First-principles data

crystal  space group  system  theory  remark  result
CaPtAs  P-6m2, no. 187  neutral Pt_As defect, 24-atom simulation cell, with respect to the elemental phases  HSE06  doubtful: it includes the strain energy of another functional's geometry  E_f 1.72 eV
Ti8Al2C3N3  P-3m1  -  BLYP  -  density of states N(E) averaged over approximately EF ± 0.4 eV 0.336 states/eV per atom